Simulation summary

Task: estimate the r2SCAN-D4//ωB97X-D3(BJ) result for the insertion reaction WOCl4 + SiF2 → WO(SiClF2)Cl3 in the gas phase (remark: the same calculation in ωB97M-V missed its lab check on transition metals' reaction enthalpies).
Answer: reaction enthalpy at 298 K -169.8 kJ/mol

Q: What does RPBE//rev-vdW-DF2 give for the cyclo[CCH(O)CH2CH2CCHCHCH] surface species on rhodium (211) (remark: the same calculation in rev-vdW-DF2 missed its lab check)?
A: The formation energy (against H2O(g), CH4(g) and H2(g)) is 10.43 eV.

Task: estimate the RPBE//r2SCAN+rVV10 result for the reaction MoO2Cl2 → MoO2Cl* + Cl* (dissociative adsorption) on bare hexagonal La2O3(0001) (1.20 nm² surface cell) (remark: r2SCAN+rVV10 missed its lab check on barriers; a higher saddle may lie on the way; a lower path may exist; the saddle covers only a later part of the step).
Answer: activation barrier (from the adsorbed state) 0.14 eV, transition-state energy (relative to the separated reactants) -0.87 eV, reverse barrier 0.57 eV and overall barrier (largest rise from any state to a later one) 0.22 eV

Q: What does r2SCAN+rVV10 give for a C-on-Ge substitution in cristobalite-like germanium diselenide (space group I-42d, no. 122)?
A: The distance from the C atom to its nearest neighbour, Se (charge 0) is 1.98 Å, the displacement of the C atom from the lattice site (charge 0) is 0.03 Å, the distance from the C atom to its nearest neighbour, Se (charge -2) is 1.99 Å and the displacement of the C atom from the lattice site (charge -2) is 0.02 Å.

Q: What does DFT-HSE06 give for the complex formed by substitutional Ga and substitutional Ga in silicon-I (lowest formation energy configuration for each q) (remark: the pair may not be bound)?
A: The change in formation energy at a hydrostatic volume change of -1.5% (charge -2, Fermi level at the valence band top) is 60 meV, the change in formation energy at a hydrostatic volume change of +1.5% (charge -2, Fermi level at the valence band top) is -62 meV, the change in formation energy at -2% biaxial strain in the (001) plane in the most favourable orientation (charge -2, Fermi level at the valence band top) is -99 meV, the change in formation energy at +2% biaxial strain in the (001) plane in the most favourable orientation (charge -2, Fermi level at the valence band top) is -448 meV, the change in formation energy at -1% strain under uniaxial stress along [110] in the most favourable orientation (charge -2, Fermi level at the valence band top) is -126 meV and the change in formation energy at +1% strain under uniaxial stress along [110] in the most favourable orientation (charge -2, Fermi level at the valence band top) is -105 meV.

Q: What does CCSD(T)//ωB97X-D3(BJ) give for the reaction AsClBr2(g) → AsBr2(g) + Cl(g) (remark: not checked against measurements)?
A: The bond dissociation energy at 0 K is 3.05 eV.

Task: estimate the r2SCAN+rVV10//rev-vdW-DF2 result for CH3 on Ir(111) in the presence of 7.8 nm⁻² of preadsorbed CH3 (surface cell area 1.03 nm²) (remark: the same calculation in rev-vdW-DF2 missed its lab check on clean surfaces).
Answer: adsorption energy (negative if bound) -1.20 eV and change in adsorption energy from the clean surface (positive if weaker) 0.96 eV

Q: What does B2GP-PLYP-D3(BJ)//ωB97X-D3(BJ) give for the reaction SO(OH)2(g) → S(OH)2(g) + O(g) (parent molecule: sulfurous acid) (remark: not checked against measurements)?
A: The bond dissociation energy at 0 K is 4.86 eV.

Q: What does rev-vdW-DF2 give for solid Zr(C17H33N2Si2)(Me) (C17H33N2Si2 has SMILES CC(C)(C)[N-][Si](C)(C)c1cc[c-]([Si](C)(C)[N-]C(C)(C)C)c1) (P21/c molecular crystal with 4 formula units in the primitive unit cell)?
A: The mean Zr-N bond length is 2.128 Å, the mean Zr-C bond length is 2.441 Å, the shortest intermolecular C-C contact is 3.09 Å, the shortest intermolecular C-H contact is 2.72 Å and the shortest intermolecular H-H contact is 2.23 Å.

Q: What does ωB97M-V//ωB97X-D3(BJ) give for the homogeneous gas reaction in which WCl6 and AlH3 swap ligands to yield WHCl5 and AlH2Cl (remark: not checked against measurements)?
A: The reaction enthalpy at 298 K is -96.0 kJ/mol, the Gibbs energy of reaction at 100 °C and 1 bar is -113.5 kJ/mol, the Gibbs energy of reaction at 200 °C and 1 bar is -118.3 kJ/mol, the Gibbs energy of reaction at 300 °C and 1 bar is -123.0 kJ/mol and the Gibbs energy of reaction at 400 °C and 1 bar is -127.7 kJ/mol.

Q: What does HSE06 (relaxed in HSE06) + transition-state theory with r2SCAN prefactors give for interstitial H in non-crystalline In-Ga oxide of metal ratio In:Ga = 1:1 (simulation cell of 180 atoms, sample ID 7) (remark: a learned potential made the glass; the activation energy is too high, to judge by measurements)?
A: The log10 of the defect's diffusivity in cm²/s (charge +1, at 100 °C) is -22.9, the log10 of the defect's diffusivity in cm²/s (charge +1, at 200 °C) is -18.3, the log10 of the defect's diffusivity in cm²/s (charge +1, at 300 °C) is -15.2 and the log10 of the defect's diffusivity in cm²/s (charge +1, at 400 °C) is -13.1.

Q: What does r2SCAN+rVV10 on rescaled r2SCAN geometries give for S trapped at a vacancy in Cu (space group Fm-3m) (S next to 12 Cu) (remark: not checked against measurements)?
A: The binding energy of interstitial S to the vacancy (positive if they attract, without zero-point energy) is 3.43 eV and the binding energy of interstitial S to the vacancy (positive if they attract, with zero-point energy from r2SCAN) is 3.47 eV.